Simulation summary

PBEsol (partly with r2SCAN force constants) + T-matrix and Boltzmann transport gives a substitutional As impurity at the Si site (AsSi) in β-trisilicon tetranitride (P63/m) (defect charge -3, off-center As resembling an interstitial next to a vacancy, scattering by free carriers excluded, 1e20 defects per cm³) (remark: the same calculation in r2SCAN missed its lab check on dopants that give free carriers; this method makes the pure crystal's conductivity far too high) an average defect scattering rate of 2 THz phonons from mass contrast alone of 0.51 ns⁻¹, an average defect scattering rate of 3 THz phonons from mass contrast alone of 3.8 ns⁻¹, an average defect scattering rate of 4 THz phonons from mass contrast alone of 12 ns⁻¹, an average defect scattering rate of 6 THz phonons from mass contrast alone of 95 ns⁻¹, an average defect scattering rate of 8 THz phonons from mass contrast alone of 65 ns⁻¹ and an average defect scattering rate of 12 THz phonons from mass contrast alone of 49 ns⁻¹.
r2SCAN+rVV10 predicts that the band of the antisymmetric C-H stretch of CH3 bonded to N (the lower in wavenumber of 2 such; 2 modes per cell) at the reacting site before the step O-H* + (O)2Hf(C5H5)(NMe2)* → (O)3Hf(C5H5)* + HNMe2 (earlier: HfCp(NMe2)3 binds at O-H and loses NMe2 as HNMe2, then the grafted group loses NMe2 as HNMe2 to another O-H) on SiO2 (amorphous, surface OH: 4.1 nm⁻²) (lateral cell size 1.5 nm²) (remark: one small patch, and a learned potential made the glass) has an average length of the stretching bonds of 1.099 Å and a longitudinal Cartesian force constant between the bonded atoms of 28.2 eV/Å².
optB86b-vdW gives a bilayer of α-In2Se3-type Ga2Te3 (fourfold side down) on α-In2Se3-type Ga2Te3 (fourfold side up) in AcBbA BaAcB stacking (sites lettered from the bottom, anions in capitals) (remark: not checked against measurements; rough, as the gap is nearly or fully closed; a layer's own planes slip at some shifts, so it may keep its form only by symmetry) a valence band edge referenced to the upper vacuum level of -5.223 eV and a conduction-band minimum (CBM) measured from the upper-surface vacuum level of -5.105 eV.
LAK on r2SCAN geometries gives a Zn atom (bonded to 4 O; 2.42 Å from the defect) at interstitial H (charge -1; as a hydroxyl; nearest metals Zn at 2.3 Å, Zn at 2.4 Å, Ga at 2.6 Å, Zn at 2.6 Å and In at 3.0 Å) in a-In–Ga–Zn–O with cation ratio In:Ga:Zn = 1:3:6 (remark: such values missed their lab check; a learned potential made the glass; metals trap two of the electrons, and in HSE06 such forms are almost never as stable as charge +1; includes a lasting rearrangement of the glass) a ⁶⁷Zn quadrupole coupling C_Q (eQV_zz/h) of -15.1 MHz.